{"formula": "AlAg", "sg": "P-6m2", "case": "1 + 1 superlattice", "xc": "PBEsol", "bulk modulus [GPa]": 107}
{"formula": "tetragonal GdZr2Pd2", "sg": "I4/mmm, #139", "xc": "MVS", "density of states within about 0.4 eV of the Fermi level [states/eV per atom]": 0.774, "spin polarisation near the Fermi level [%]": 6.85, "largest spin moment on one atom [μB]": 6.922}
{"formula": "PdCuTe2Se2", "sg": "P2/m", "case": "1 + 1 superlattice", "xc": "SevenNet-0 (machine-learned potential)", "formation energy [eV/atom]": -0.19}
{"formula": "tetragonal SrZn2Bi2", "sg": "I4/mmm, #139", "xc": "r²SCAN", "density of states within about 0.4 eV of the Fermi level [states/eV per atom]": 0.276}
{"formula": "rhombohedral Zr4CuZnGa2", "sg": "R-3m, #166", "xc": "PBEsol", "density of states within about 0.4 eV of the Fermi level [states/eV per atom]": 0.696}
{"formula": "tetragonal NbGa", "sg": "I41/amd, #141", "xc": "PET-OMat-S (machine-learned potential)", "bulk modulus [GPa]": 150}
{"formula": "orthorhombic VZnAlGa", "sg": "Pmm2, #25", "case": "2/2 superlattice", "xc": "vdW-DF", "density of states within about 0.4 eV of the Fermi level [states/eV per atom]": 0.582}
{"formula": "monoclinic NaPoSeS", "sg": "P2/c, #13", "case": "2/2 superlattice", "xc": "HSE06", "remark": "doubtful", "density of states within about 0.4 eV of the Fermi level [states/eV per atom]": 0.186}
{"formula": "orthorhombic Fe2CuCo2NiCdGa", "sg": "Pmm2, #25", "case": "1/1 superlattice", "xc": "PBEsol", "volume [Å³/atom]": 12.1}
{"formula": "trigonal ZrNbC", "sg": "P3m1, #156", "case": "3/3 superlattice", "xc": "HSE06", "theoretical band gap [eV]": 0.00}
{"formula": "Zn2Cd2SSeTe2", "sg": "C2", "case": "1 + 1 superlattice", "xc": "Stillinger-Weber (force field)", "bulk modulus [GPa]": 62}
{"formula": "monoclinic BaNiSn", "sg": "C2/m, #12", "xc": "PBEsol+DMFT", "largest lasting moment of a d shell in the paramagnet [μB]": 0.063, "largest instantaneous moment of a d shell [μB]": 0.945, "mass enhancement of the quasiparticles": 1.203}
{"formula": "tetragonal CoSnPb", "sg": "P4/mbm, #127", "case": "1/1 superlattice", "xc": "HSE06", "density of states within about 0.4 eV of the Fermi level [states/eV per atom]": 0.426}
{"formula": "RbKCu2C4", "sg": "P-4m2", "case": "1 + 1 superlattice", "xc": "LDA", "remark": "doubtful: it relaxed to a cell whose proportions differ from the given one's by over 8%", "hole mass (harmonic mean over directions) [m_e]": 5.040, "shear modulus (Hill average) [GPa]": 15.49, "Young's modulus (Hill average) [GPa]": 40.81, "highest zone-centre vibration of the computed cell [cm⁻¹]": 1986, "median energy of the optical transitions [eV]": 3.836, "Poisson's ratio (Hill average)": 0.317}
{"formula": "NiAl2", "sg": "Fm-3m", "xc": "LDA (VWN)", "density of states within about 0.4 eV of the Fermi level [states/eV per atom]": 0.433}
{"formula": "tetragonal CaPt2Sb2", "sg": "P4/nmm, #129", "xc": "r²SCAN", "theoretical band gap [eV]": 0.00}
{"formula": "monoclinic In4HgSeTeS", "sg": "P2/m, #10", "case": "1/1 superlattice", "xc": "PET-MAD-S 1.6 (machine-learned potential)", "elastic Debye temperature [K]": 189.0}
{"formula": "orthorhombic LaYScGaC", "sg": "Pmmm, #47", "case": "3/3 superlattice", "xc": "r²SCAN", "formation energy [eV/atom]": -0.55}
{"formula": "tetragonal ordered TaZrInAl0.5Ga0.5", "sg": "P4mm, #99", "case": "2/2 superlattice", "xc": "HSE06", "volume [Å³/atom]": 18.9}
{"formula": "orthorhombic Cr4CoRh", "sg": "Pmma, #51", "case": "2/2 superlattice", "xc": "PBEsol", "formation energy [eV/atom]": 0.12}
{"formula": "orthorhombic Rh5Pb", "sg": "Cmmm, #65", "xc": "PET-OMat-S (machine-learned potential)", "bulk modulus [GPa]": 193}
{"formula": "tetragonal Ti3Au", "sg": "P4/mmm, #123", "xc": "WC", "remark": "doubtful: it includes the strain energy of another functional's geometry", "formation energy [eV/atom]": -0.26}
{"formula": "trigonal Ba2H2O2BrCl", "sg": "P3m1, #156", "case": "2/2 superlattice", "xc": "PBEsol", "theoretical band gap [eV]": 4.47}
{"formula": "monoclinic PNBrCl", "sg": "Cm, #8", "case": "2/2 superlattice", "xc": "MS1", "remark": "doubtful: it includes the strain energy of another functional's geometry", "formation energy [eV/atom]": -0.53}